DFT results

## Pb2S2SeZn (space group Cmc2_1, #36), -1.5% biaxial (001) strain at constant perpendicular cell length
r²SCAN results
CBM effective mass: 0.38 m₀

## C2N2 (space group Pbca), at 2 GPa
HSE06+D3 results
CBM effective mass: 1.73 m₀

## CdPb2S4Sn (space group Pmm2, #25)
TASK results
remark: doubtful: the gap is so narrow that the bands may be inverted
CBM effective mass: 0.30 m₀

## Ge2O6Sn (space group P-31m, #162)
r²SCAN results
CBM effective mass: 0.22 m₀